| Crystal | Symmetry | Functional | Result |
|---|---|---|---|
| Zn2Ag2Ba3Sb4 | P-3m1 | r²SCAN+rVV10 | 5p-projected electron count per Ba site in the occupied bands 6.0; centre of gravity of the occupied Ba 5p states with respect to the Fermi energy -13.92 eV; 4d-projected electron count per Ag site in the occupied bands 9.9; centre of gravity of the occupied Ag 4d states with respect to the Fermi energy -5.13 eV; 3d-projected electron count per Zn site in the occupied bands 10; centre of gravity of the occupied Zn 3d states with respect to the Fermi energy -7.59 eV |
| Ag3ReCl7 | Cm | r²SCAN+rVV10 | 4d-projected electron count per Ag site in the occupied bands 9.9; occupied Ag 4d band center relative to the valence band maximum -2.12 eV; 5d-projected electron count per Re site in the occupied bands 5.0; occupied Re 5d band center relative to the valence band maximum -3.15 eV; 3p-projected electron count per Cl site in the occupied bands 5.4; occupied Cl 3p band center relative to the valence band maximum -3.13 eV |
| AcTlCs2Br6 | P21/c | r²SCAN+rVV10 | 5p-projected electron count per Cs site in the occupied bands 6.0; occupied Cs 5p band center relative to the valence band maximum -6.94 eV; 6s-projected electron count per Tl site in the occupied bands 1.9; occupied Tl 6s band center relative to the valence band maximum -3.21 eV; 6p-projected electron count per Tl site in the occupied bands 0.8; 6d-projected electron count per Ac site in the occupied bands 1.7 |
| Pd6Ca2As3 | P-62m | r2SCAN | 4d-projected electron count per Pd site in the occupied bands 9.3; centre of gravity of the occupied Pd 4d states with respect to the Fermi energy -3.14 eV; 4s-projected electron count per As site in the occupied bands 1.6; centre of gravity of the occupied As 4s states with respect to the Fermi energy -11.87 eV; 4p-projected electron count per As site in the occupied bands 3.8; centre of gravity of the occupied As 4p states with respect to the Fermi energy -4.05 eV |
| V2RhGe | P21/m | r2SCAN | 3d-projected electron count per V site in the occupied bands 3.9; centre of gravity of the occupied V 3d states with respect to the Fermi energy -1.82 eV; 4d-projected electron count per Rh site in the occupied bands 8.3; centre of gravity of the occupied Rh 4d states with respect to the Fermi energy -3.33 eV; 4s-projected electron count per Ge site in the occupied bands 1.4; centre of gravity of the occupied Ge 4s states with respect to the Fermi energy -9.90 eV |
| SnIn2Ag6 | P-1 | r2SCAN | 5s-projected electron count per Sn site in the occupied bands 1.6; centre of gravity of the occupied Sn 5s states with respect to the Fermi energy -7.35 eV; 5p-projected electron count per Sn site in the occupied bands 3.0; centre of gravity of the occupied Sn 5p states with respect to the Fermi energy -3.53 eV |
| ZnAgPt2 | R-3m | r2SCAN | 5d-projected electron count per Pt site in the occupied bands 9.2; centre of gravity of the occupied Pt 5d states with respect to the Fermi energy -3.29 eV; 4d-projected electron count per Ag site in the occupied bands 9.9; centre of gravity of the occupied Ag 4d states with respect to the Fermi energy -4.77 eV; 3d-projected electron count per Zn site in the occupied bands 10; centre of gravity of the occupied Zn 3d states with respect to the Fermi energy -7.66 eV |
| C4H9NOS2 | P-1 | r²SCAN+rVV10 | 2p-projected electron count per N site in the occupied bands 3.0; occupied N 2p band center relative to the valence band maximum -4.65 eV; 3p-projected electron count per S site in the occupied bands 4.0; occupied S 3p band center relative to the valence band maximum -2.15 eV |
| AgPt6Ni | P4/mmm | r2SCAN | 3d-projected electron count per Ni site in the occupied bands 8.7; centre of gravity of the occupied Ni 3d states with respect to the Fermi energy -2.08 eV; 5d-projected electron count per Pt site in the occupied bands 9.0; centre of gravity of the occupied Pt 5d states with respect to the Fermi energy -3.33 eV; 4d-projected electron count per Ag site in the occupied bands 9.8; centre of gravity of the occupied Ag 4d states with respect to the Fermi energy -4.48 eV |
| IrBaSb2 | Cmcm | r²SCAN+rVV10 | 5p-projected electron count per Sb site in the occupied bands 3.7; centre of gravity of the occupied Sb 5p states with respect to the Fermi energy -3.29 eV |
| CrW2Se4S2 | Pc | r²SCAN+rVV10 | 3p-projected electron count per S site in the occupied bands 4.4; centre of gravity of the occupied S 3p states with respect to the Fermi energy -3.32 eV |
| Sn4Ag3ScSr2 | P-4m2 | r2SCAN | 3d-projected electron count per Sc site in the occupied bands 1.7; centre of gravity of the occupied Sc 3d states with respect to the Fermi energy -1.22 eV; 4d-projected electron count per Ag site in the occupied bands 9.8; centre of gravity of the occupied Ag 4d states with respect to the Fermi energy -4.96 eV; 5s-projected electron count per Sn site in the occupied bands 1.6; centre of gravity of the occupied Sn 5s states with respect to the Fermi energy -7.10 eV |
| SnInPdMg | P3m1 | r2SCAN | 4d-projected electron count per Pd site in the occupied bands 9.4; centre of gravity of the occupied Pd 4d states with respect to the Fermi energy -3.55 eV; 5s-projected electron count per In site in the occupied bands 1.3; centre of gravity of the occupied In 5s states with respect to the Fermi energy -5.47 eV; 5p-projected electron count per In site in the occupied bands 2.2; centre of gravity of the occupied In 5p states with respect to the Fermi energy -2.77 eV |
| NpFeBaO5 | C2/c | r²SCAN+U | 5p-projected electron count per Ba site in the occupied bands 5.9; occupied Ba 5p band center relative to the valence band maximum -11.85 eV; 3d-projected electron count per Fe site in the occupied bands 6.1; occupied Fe 3d band center relative to the valence band maximum -3.72 eV; 6d-projected electron count per Np site in the occupied bands 1.7; occupied Np 6d band center relative to the valence band maximum -4.65 eV |
| YTiO3 | Cc | r²SCAN+U | 4d-projected electron count per Y site in the occupied bands 1.2; occupied Y 4d band center relative to the valence band maximum -5.46 eV; 3d-projected electron count per Ti site in the occupied bands 2.1; occupied Ti 3d band center relative to the valence band maximum -3.94 eV; 2p-projected electron count per O site in the occupied bands 4.9; occupied O 2p band center relative to the valence band maximum -5.03 eV |
| ZnRhNi2 | I4/mmm | r2SCAN | 3d-projected electron count per Ni site in the occupied bands 8.9; centre of gravity of the occupied Ni 3d states with respect to the Fermi energy -1.93 eV; 4d-projected electron count per Rh site in the occupied bands 8.6; centre of gravity of the occupied Rh 4d states with respect to the Fermi energy -2.78 eV; 3d-projected electron count per Zn site in the occupied bands 10; centre of gravity of the occupied Zn 3d states with respect to the Fermi energy -7.33 eV |
| TlCdScTe3 | P21/m | r²SCAN+rVV10 | 6s-projected electron count per Tl site in the occupied bands 1.9; occupied Tl 6s band center relative to the valence band maximum -5.13 eV; 6p-projected electron count per Tl site in the occupied bands 1.1; 4d-projected electron count per Cd site in the occupied bands 10; occupied Cd 4d band center relative to the valence band maximum -9.12 eV; 3d-projected electron count per Sc site in the occupied bands 1.7 |
| InZn2RuBa | P4/mmm | r2SCAN | 5p-projected electron count per Ba site in the occupied bands 6.0; centre of gravity of the occupied Ba 5p states with respect to the Fermi energy -14.06 eV; 4d-projected electron count per Ru site in the occupied bands 7.9; centre of gravity of the occupied Ru 4d states with respect to the Fermi energy -1.74 eV; 3d-projected electron count per Zn site in the occupied bands 10; centre of gravity of the occupied Zn 3d states with respect to the Fermi energy -6.75 eV |
| Al2CuY3 | P4/mmm | r2SCAN | 4d-projected electron count per Y site in the occupied bands 2.2; centre of gravity of the occupied Y 4d states with respect to the Fermi energy -1.96 eV; 3d-projected electron count per Cu site in the occupied bands 9.7; centre of gravity of the occupied Cu 3d states with respect to the Fermi energy -3.12 eV; 3p-projected electron count per Al site in the occupied bands 2.3; centre of gravity of the occupied Al 3p states with respect to the Fermi energy -2.00 eV |
| C4H14Ga2N2Se5 | C2/c | r²SCAN+rVV10 | 2p-projected electron count per N site in the occupied bands 3.7; occupied N 2p band center relative to the valence band maximum -8.69 eV; 1s-projected electron count per H site in the occupied bands 0.6; occupied H 1s band center relative to the valence band maximum -6.68 eV; 4s-projected electron count per Ga site in the occupied bands 1.0; occupied Ga 4s band center relative to the valence band maximum -6.76 eV |
| TiCuAu | I4mm | r2SCAN | 3d-projected electron count per Ti site in the occupied bands 3.0; centre of gravity of the occupied Ti 3d states with respect to the Fermi energy -2.19 eV; 3d-projected electron count per Cu site in the occupied bands 9.7; centre of gravity of the occupied Cu 3d states with respect to the Fermi energy -3.40 eV; 5d-projected electron count per Au site in the occupied bands 9.6; centre of gravity of the occupied Au 5d states with respect to the Fermi energy -5.69 eV |
| Sr2MgAg3As4 | P-4m2 | r2SCAN | 4d-projected electron count per Ag site in the occupied bands 9.8; centre of gravity of the occupied Ag 4d states with respect to the Fermi energy -5.17 eV; 4s-projected electron count per As site in the occupied bands 1.8; centre of gravity of the occupied As 4s states with respect to the Fermi energy -11.03 eV; 4p-projected electron count per As site in the occupied bands 4.3; centre of gravity of the occupied As 4p states with respect to the Fermi energy -3.02 eV |
| Pt6AmB2 | P6/mmm | r2SCAN | 2p-projected electron count per B site in the occupied bands 2.5; centre of gravity of the occupied B 2p states with respect to the Fermi energy -5.49 eV |
| C14H18N4O4 | P21/c | r²SCAN+rVV10 | 2p-projected electron count per C site in the occupied bands 2.7; occupied C 2p band center relative to the valence band maximum -4.72 eV; 1s-projected electron count per H site in the occupied bands 0.6; occupied H 1s band center relative to the valence band maximum -5.84 eV; 2p-projected electron count per O site in the occupied bands 4.8; occupied O 2p band center relative to the valence band maximum -2.24 eV |